LaYBi$_{2}$ (R$\bar{3}$m, #166) ((10$\bar{1}$0) plane strained biaxially by -0.5%) was studied in r2SCAN+SOC, where its density of states within about 0.2 eV of the Fermi level equals 0.152 states/eV per atom, its mean Fermi velocity equals 6.139 10⁵ m/s, its energy relative to the unstrained cell equals 0.500 meV/atom and its mean in-plane stress, positive in tension equals -0.473 GPa. Within PBEsol, La2AuGe (Fm-3m) (on the lattice of La2ZnGe) is found to have a density of states within about 0.2 eV of the Fermi level of 1.164 states/eV per atom, a mean Fermi velocity of 2.568 10⁵ m/s, a Drude plasma energy (mean over directions) of 3.724 eV and a resistivity times mean free path, ρλ (mean over directions) of 12.82 10⁻¹⁶ Ω m².